The (111) surface of MgGa3 (Pm-3m) (7.2 Å film) was studied in DFT-r2SCAN, where its work function Φ equals 4.03 eV.
the V₅Mo₇(100) surface (C2/m) (d_slab = 6.5 Å) was studied in DFT-HSE06, where its work function Φ equals 4.78 eV.
Within WC, the SrZnRhSn₂(100) surface (P4/nmm) (d_slab = 4.6 Å) is found to have a work function Φ of 3.44 eV.
the cobalt diselenide(001) surface (C2/m) (d_slab = 8.0 Å) was studied in HSE03, where its work function Φ equals 5.12 eV.
Within SOGGA, a film, in (11-20) orientation, of SrSn₂Ge₂ (about 10 Å thick, orientation given in the ordered crystal's axes, with aluminum in place of the outermost tin) is found to have a work function Φ of 3.36 eV.
Within r2SCAN+D3(BJ)-ATM, the V₈AlGe₂(001) surface (C2/m) (d_slab = 5.6 Å) (remark: doubtful: a missing or small moment may come from starting with too little spin, or none) is found to have a work function Φ of 3.65 eV.
the MnNiCu₂(100) surface (I4/mmm) (d_slab = 5.3 Å) was studied in DFT-r2SCAN, where its work function Φ equals 4.49 eV.
the VCo₂Si₃(11-20) surface (R3m) (d_slab = 3.7 Å) was studied in DFT-HSE06, where its work function Φ equals 4.56 eV.
The (11-20) surface of TaNb2VN4 (P-6m2) (5.8 Å film) was studied in DFT-PBEsol, where its work function Φ equals 4.15 eV.
The (101) surface of Zr2TiZn3 (P4/mmm) (12.2 Å film) was studied in HISS, where its work function Φ equals 3.96 eV.
the Ir₈Pt(100) surface (I4/mmm) (d_slab = 16.3 Å) was studied in DFT-PBEsol, where its work function Φ equals 5.07 eV.
the Mg₃ZnAl(110) surface (C2/m) (d_slab = 8.4 Å) was studied in r2SCAN+D3(BJ), where its work function Φ equals 3.56 eV.